Calculated properties

| compound | space group | functional | result |
|---|---|---|---|
| BiCdBr | Cm | r²SCAN+rVV10 shifted to the HSE06 gap | theoretical onset–gap separation (E_onset − E_gap) 0.40 eV; direct absorption onset at α = 10 μm⁻¹ 1.85 eV; α at 589 nm (direct transitions only) 15 per μm; photovoltaic efficiency limit of a 0.5 μm film from direct optical transitions 20.3 % |
| RbKSiSeS2 | C2/m | r²SCAN+rVV10 | n-type DOS effective mass 1.0 m_e; effective conduction band density of states (300 K) 2.6e+19 per cm³; CB1–CB2 separation 0.89 eV; hole effective mass 1.9 m_e; hole DOS effective mass 1.8 m_e; effective density of states for holes at room temperature 6e+19 per cm³ |
| ZrTi4Ni2 | Cmmm | DFT-r2SCAN | interband imaginary permittivity ε″ at 3 eV 14; interband imaginary permittivity ε″ at 5 eV 7.4 |
| TiAuZn | P-6m2 | DFT-r2SCAN | net magnetic moment μ 0.00 μB/atom |
| C16H17NO4 | P21 | r²SCAN+rVV10 | Vzz(N) 2.59 ×10²¹ V/m²; nitrogen electric field gradient (EFG) asymmetry parameter 0.33; magnitude of CQ(N) 1.28 MHz; highest N NQR frequency 1.07 MHz |
| La2ZnGa | P4/mmm | DFT-r2SCAN | interband imaginary permittivity ε″ at 0.5 eV 34; interband imaginary permittivity ε″ at 0.75 eV 32; interband imaginary permittivity ε″ at 1 eV 42; interband imaginary permittivity ε″ at 1.25 eV 43; interband imaginary permittivity ε″ at 1.5 eV 32; interband imaginary permittivity ε″ at 2 eV 22 |
| Ti4AgC3 | P63/mmc | DFT-r2SCAN | ε1 at 633 nm 1.2; imaginary part of the relative permittivity at 633 nm 17 |
| Ba3Ag4Au2 | C2/m | DFT-r2SCAN | CIE 1976 lightness 79; CIELAB a* (+ red, − green) 0.00; color parameter b* 6; C*ab 6 |
| tavorite LiCr(PO4)F | - | r²SCAN+U | ΔE_hull 0.0 meV/atom; D_calc 3.40 g/cc |
| K3Zn4F12 | Im-3m | DFT-r2SCAN | Fermi-level density of states 0.31 per eV per atom |
| Ba2ZnAs2 | Ibam | r²SCAN + SOC | spin-splitting energy ΔE (VB) 0.00 meV; k-linear spin-splitting coefficient of the valence band 0.00 eV Å; spin splitting of the conduction band 0.00 meV; coefficient α of the linear-in-k spin splitting in the conduction band 0.00 eV Å |
| Zr2Cu4Zn5 | Fmmm | DFT-r2SCAN | CIE 1976 lightness 83; CIELAB a* (+ red, − green) -1; color parameter b* 9; C*ab 9 |